At the DFT-r2SCAN level, Ti<sub>V</sub> in VNi<sub>2</sub>Si<sub>3</sub> (P-4m2) (on 1 of 4 sublattice sites) shows a density of electronic states g(E) within roughly 0.4 eV on either side of the Fermi level of 0.523 states/eV per atom. According to r2SCAN+rVV10, CrRh<sub>3</sub> (P-6m2) (remark: doubtful: it includes the strain energy of another functional's geometry) has a formation enthalpy of 0.00 eV atom⁻¹. At the DFT-HSE06 level, rhombohedral BaBiO3 (R-3) shows a theoretical width of the largest electronic gap close to E<sub>F</sub> of 1.026 eV and a theoretical E<sub>LUMO</sub> − E<sub>HOMO</sub> of 1.026 eV. According to r2SCAN+SOC, Cd<sub>Al</sub> (site 2 of 4) in Al<sub>4</sub>HfZr<sub>2</sub>C<sub>6</sub> (R3m) (on 1 of 16 sublattice sites) has a density of electronic states g(E) within roughly 0.4 eV on either side of the Fermi level of 0.163 states/eV per atom.